DFT results

compound, symmetry, system, theory, remark, result
CmO2, Fm-3m, "Ta incorporated on the Cm sublattice (Ta_Cm), substituted fraction x = 1/8", r2SCAN, -, substitution energy -0.9 eV
FeCo4, P-6m2, -, SevenNet-0 (machine-learned potential), -, C44 40.72 GPa; Poisson's ratio (Hill) 0.341
MnFe5Al6, Cmmm, "(010) surface plane, 12.1 Å slab", r2SCAN, doubtful, E_vac − EF 4.5 eV
LaAg5F8, I-4m2, -, DSH, -, theoretical largest eigenvalue gap in the neighborhood of the Fermi level 4.852 eV; theoretical energy of the lowest unoccupied state relative to the highest occupied state 4.852 eV
cation-ordered rock-salt Li3NbO4, -, "Zn incorporated on the Nb sublattice (Zn_Nb), substituted fraction x = 1/4", PBEsol, -, total magnetization of the cell 3 μB; largest atomic spin magnetic moment 0.540 μB
MgYPt2, -, "(110)-oriented film, thickness of about 7 Å, with substitution of the outermost Mg by Cd", HSE03+SOC, -, mean density of states in a window of roughly ±0.2 eV centred on EF 0.237 states/eV per atom
ZrTiAs2, P-3m1, -, HSE06, doubtful: it includes the strain energy of another functional's geometry, E_f -1.2 eV atom⁻¹
Ba2Sr2Cu, P4/mmm, "neutral vacant Ba site (Va_Ba) (12-fold site), calculated in a cell of 30 atoms", r2SCAN, -, mean radial displacement of the defect's first coordination shell (positive outward) -0.036 Å; maximum host-atom displacement Δr_max 0.206 Å
Mg6CuGa2, P-62m, "neutral Ga-on-Mg antisite (13-fold site), 27-atom cell", vdW-DF2, -, mean density of states in a window of roughly ±0.4 eV centred on EF 0.391 states/eV per atom
Hf2RuPdBi2, I-42d, "(010) surface, 6.8 Å film", PBEsol, -, E_vac − EF 4.1 eV
V3Mo3Sn2, R32, "neutral Mo antisite on the Sn site (Mo_Sn), calculated in a cell of 32 atoms", HSE06, -, mean density of states in a window of roughly ±0.4 eV centred on EF 0.406 states/eV per atom
SnSi6CGe6, P1, -, rMS-RPBEl, -, mean density of states in a window of roughly ±0.4 eV centred on EF 0.070 states/eV per atom
RhPt, R-3m, "(10-11) surface plane, 9.4 Å slab", PBEsol, -, E_vac − EF 5.5 eV
RbMnVCl6, P312, -, PBEsol, -, C13 12.34 GPa; C33 21.29 GPa; C44 7.07 GPa; largest atomic spin magnetic moment 4.349 μB; Poisson's ratio (Hill) 0.311; vL (polycrystal) 3.379 km/s
Ag3SF2, Immm, -, PBEsol, -, mean density of states in a window of roughly ±0.2 eV centred on EF 0.280 states/eV per atom
La3CuN3, P4/mmm, -, LDA, -, mean density of states in a window of roughly ±0.4 eV centred on EF 0.236 states/eV per atom